DFT results

Compound & System & Method & Remark & Core-level O 1s binding-energy shift (relative to its element's mean in the defect-free film) [eV] \\
\hline
amorphous In-Ga-Zn-O (In:Ga:Zn = 3:1:1) & O atom (neighbours Ga at 1.89 Å (which has 5 O), In at 2.03 Å (4 O), In at 2.17 Å (5 O); 2.61 Å from the defect) at an O vacancy (charge +2; the missing O was bonded to 4 In; nearest metals In at 2.4 Å, Ga at 2.4 Å, In at 2.6 Å, In at 2.7 Å and In at 2.7 Å) & LAK ΔSCF on r2SCAN geometries & not checked against measurements; a learned potential made the glass; the structure isn't a minimum in HSE06; without the cell's charged background, about 0.2 eV higher per unit of positive charge & 0.84 \\